DFT results

Task: estimate the ωB97M-V/SMD//B3LYP-D4 result for Si–O bond cleavage in Si(OSiH<sub>3</sub>)<sub>2</sub>Cl-OSiH<sub>3</sub> (a cluster model of SiO<sub>2</sub>) by H<sub>3</sub>PO<sub>4</sub> in aqueous solution (3 further explicit waters, etchant at 1 mol/L, associative path) (remark: this method missed its lab check).
Answer: Gibbs energy of the intermediate relative to the separated reactants (adduct, 25 °C) 37.4 kJ/mol

Task: estimate the ωB97M-V/SMD//B3LYP-D4 result for the aqueous cleavage of the Sn-O bond of Sn(OH)2F-OSn(OH)3 (a cluster model of SnO2) by HF (3 further explicit waters, etchant at 1 mol/L, a path on which the metal first binds the new group) (remark: this method missed its lab check; includes the metal's uptake of water; the metal may hold too few waters; forms with a further bridge, which can be much lower, were left out).
Answer: Gibbs energy of the intermediate relative to the separated reactants (with the bond whole and a new group other than water on the metal, 25 °C) -134.4 kJ/mol and Gibbs energy of the second transition state relative to the separated reactants (Sn-O breaks and H transfer, 25 °C) -80.4 kJ/mol